According to PBEsol+SOC, PtNi<sub>3</sub> (R-3m) has an electronic DOS in a window of about ±0.4 eV centered on the Fermi energy of 1.574 states/eV per atom, a largest local magnetic moment (spin contribution) of 0.613 μB and a maximum on-site orbital magnetic moment (absolute value) of 0.099 μB. At the HISS level, La<sub>2</sub>SnPbO<sub>2</sub> (P4mm) (remark: doubtful) shows an electronic DOS in a window of about ±0.4 eV centered on the Fermi energy of 0.236 states/eV per atom. According to DFT (PBEsol), Sr<sub>8</sub>RuIr<sub>3</sub> (Pm-3m) has an electronic DOS in a window of about ±0.4 eV centered on the Fermi energy of 0.724 states/eV per atom, a polycrystalline shear modulus in the Voigt-Reuss-Hill approximation of 16.28 GPa, a Hill Young's modulus E<sub>H</sub> of 43.08 GPa, a Γ-point frequency of the computational cell's topmost phonon branch of 157.5 1/cm, a VRH Poisson's ratio of 0.323 and a polycrystalline longitudinal sound velocity of 3.142 km/s. At the r2SCAN meta-GGA level, Au<sub>3</sub>Sn<sub>6</sub>BiSb<sub>2</sub> (C2/m) (+1.5% strain along [001], no Poisson relaxation) shows an electronic DOS in a window of about ±0.4 eV centered on the Fermi energy of 0.445 states/eV per atom. At the DFT (PBEsol) level, ZrScSb (P4/nmm) shows an electronic DOS in a window of about ±0.4 eV centered on the Fermi energy of 0.859 states/eV per atom, a Γ-point frequency of the computational cell's topmost phonon branch of 280.7 1/cm and an alloy formation enthalpy from the P4/nmm parent compounds Sc<sub>2</sub>Sb and Zr<sub>2</sub>Sb of 56.10 meV atom⁻¹. At the r2SCAN meta-GGA level, CaLaZnIn (Imm2) shows an electronic DOS in a window of about ±0.4 eV centered on the Fermi energy of 0.515 states/eV per atom. At the BEEF-vdW level, RuPt<sub>2</sub> (C2/m) shows an electronic DOS in a window of about ±0.4 eV centered on the Fermi energy of 1.455 states/eV per atom. According to AM05, Y<sub>6</sub>CN<sub>2</sub>O<sub>3</sub> (C2/m) has an electronic DOS in a window of about ±0.4 eV centered on the Fermi energy of 0.203 states/eV per atom. At the DFT (PBEsol) level, Hg<sub>7</sub>STe<sub>6</sub> (R-3m) (remark: doubtful) shows an electronic DOS in a window of about ±0.4 eV centered on the Fermi energy of 0.475 states/eV per atom. According to OFR2, TiRh<sub>2</sub>Si (Fmmm) has an electronic DOS in a window of about ±0.4 eV centered on the Fermi energy of 0.495 states/eV per atom. According to AM05, In<sub>3</sub>SbS<sub>2</sub> (Fmmm) has an electronic DOS in a window of about ±0.4 eV centered on the Fermi energy of 0.318 states/eV per atom. According to HSE12s, TaMo<sub>3</sub> (Immm) has an electronic DOS in a window of about ±0.4 eV centered on the Fermi energy of 0.415 states/eV per atom. At the HSE06 hybrid DFT level, CGe<sub>8</sub>Si<sub>3</sub> (P3m1) shows an electronic DOS in a window of about ±0.4 eV centered on the Fermi energy of 0.055 states/eV per atom, a polycrystalline shear modulus in the Voigt-Reuss-Hill approximation of 54.66 GPa, a Hill Young's modulus E<sub>H</sub> of 135.4 GPa, an elastic stiffness c11 of 155.8 GPa, an elastic stiffness c12 of 60.38 GPa and an elastic stiffness c13 of 31.86 GPa. At the DFT-LDA level, Fe<sub>4</sub>Pd<sub>6</sub>ZnAg (I4/mmm) shows an electronic DOS in a window of about ±0.4 eV centered on the Fermi energy of 0.761 states/eV per atom, an electron spin polarization in an energy window around E<sub>F</sub> of -52.13 % and a largest local magnetic moment (spin contribution) of 2.899 μB. According to r2SCAN meta-GGA, BaIn<sub>2</sub> (P6<sub>3</sub>/mmc) (remark: doubtful) has an electronic DOS in a window of about ±0.4 eV centered on the Fermi energy of 0.125 states/eV per atom. According to HLE17, CGe<sub>2</sub>Pb<sub>2</sub>Si<sub>3</sub> (C2) has an electronic DOS in a window of about ±0.4 eV centered on the Fermi energy of 0.080 states/eV per atom. At the DFT (PBEsol) level, Sc<sub>2</sub>TiMgN (P4/mmm) shows an electronic DOS in a window of about ±0.4 eV centered on the Fermi energy of 0.799 states/eV per atom and a Γ-point frequency of the computational cell's topmost phonon branch of 505.0 1/cm. At the DFT (PBEsol) level, Al5NAs4 (Imm2) shows an electronic DOS in a window of about ±0.4 eV centered on the Fermi energy of 0.037 states/eV per atom and a Γ-point frequency of the computational cell's topmost phonon branch of 644.8 1/cm. At the r²SCAN+rVV10 level, Hf<sub>3</sub>VSi<sub>2</sub> (Cmmm) (remark: doubtful: the average over energy may be far from the value at the Fermi level itself, and can even change the other way) shows an electronic DOS in a window of about ±0.4 eV centered on the Fermi energy of 0.635 states/eV per atom. According to WC, ZrSc<sub>7</sub>Sn<sub>4</sub> (I-42m) has an electronic DOS in a window of about ±0.4 eV centered on the Fermi energy of 0.930 states/eV per atom. At the DFT-LDA level, LaTaTe4 (Cmc21) shows an electronic DOS in a window of about ±0.4 eV centered on the Fermi energy of 0.439 states/eV per atom. According to HISS, Ag2P (Fm-3m) has an electronic DOS in a window of about ±0.4 eV centered on the Fermi energy of 0.375 states/eV per atom and a Γ-point frequency of the computational cell's topmost phonon branch of 244.9 1/cm. According to DFT-LDA, In<sub>4</sub>TeN<sub>3</sub> (Pm-3m) has an electronic DOS in a window of about ±0.4 eV centered on the Fermi energy of 0.148 states/eV per atom. According to HSE12, Ag<sub>3</sub>SbTe<sub>4</sub> (C2/m) has an electronic DOS in a window of about ±0.4 eV centered on the Fermi energy of 0.332 states/eV per atom.